Computed values

## perovskite CaTiO3 with 2 interstitial H and 1 Ca vacancy in 8 formula units, lowest arrangement found, stress-free, space group P1, pseudocubic axes a ≤ b ≤ c
r2SCAN+rVV10 results
remark: not checked against measurements; the perovskite cell's tilts and polarity may come from its cation order
mean bond angle at the anions that join octahedra: 152.8 degrees
largest deviation of a cell angle from 90°: 0.8 degrees

## perovskite CaTiO3 with 1 Ca replaced by La and 1 Ti by Al in a supercell of 8 formula units, one SQS supercell relaxed to zero stress, P1 symmetry, pseudocubic a ≤ b ≤ c
DFT-LDA results
remark: not checked against measurements; the perovskite cell's tilts and polarity may come from its cation order
mean bond angle at the anions that join octahedra: 155.0 degrees
largest deviation of a cell angle from 90°: 0.8 degrees

## perovskite CaTiO3 with 1 Ca replaced by Y and 1 Ti by Al in a supercell of 8 formula units, one SQS supercell relaxed to zero stress, P1 symmetry, pseudocubic a ≤ b ≤ c
r2SCAN+rVV10 results
remark: not checked against measurements; the perovskite cell's tilts and polarity may come from its cation order
mean bond angle at the anions that join octahedra: 153.9 degrees
largest deviation of a cell angle from 90°: 1.1 degrees